Computed values

| Compound | Symmetry | Case | Functional | Vacuum work function [eV] |
|---|---|---|---|---|
| Sc2SbS(11-20) slab | No. 160 | d_slab = 7.4 Å | r2SCAN+SOC | 3.88 |
| CaAs2 | P21/m | (010) surface, 9.4 Å film | BLYP+D3(BJ) | 3.61 |